GGA-PBE predicts that Si2 Ta1 Zr1 (Immm) has an average DOS within approximately ±0.2 eV of the Fermi level of 0.454 states/eV per atom and an average vF of 6.220 10⁵ m/s.
rev-vdW-DF2 predicts that Pt3 Se4 Te2 (P3m1) (+2% (0001) biaxial strain) has an average DOS within approximately ±0.2 eV of the Fermi level of 0.341 states/eV per atom and an average in-plane normal stress (+ tensile, − compressive) of 3.137 GPa.
WC predicts that Co2 Hf1 W1 (P4/mmm) has an average DOS within approximately ±0.2 eV of the Fermi level of 0.978 states/eV per atom and an average vF of 2.918 10⁵ m/s.
GGA-PBE gives nickel trialuminide (R-3m) ((0001) plane strained biaxially by +1.5%, remaining dimensions unchanged) an average DOS within approximately ±0.2 eV of the Fermi level of 0.322 states/eV per atom.